Within PBE+D3(BJ), NaNbO6Sb2 (space group P4mm) (under 1 GPa) is found to have an electron effective mass of 0.57 mₑ.